{"formula": "magnesium oxide MgO", "case": "Ag_Mg defect, charge 0, spin 1/2, about D4h symmetry, nucleus: Mg with 6 O at 2.09 to 2.13 Å, 2.99 Å from the atom with the most spin, mean of 8 alike", "xc": "PBEsol on HSE06 geometries", "remark": "the isotropic part lacks core polarization", "A_iso(²⁵Mg) [MHz]": 0.63, "axial component b of the ²⁵Mg hyperfine tensor (A∥ = A_iso + 2b) [MHz]": -0.10}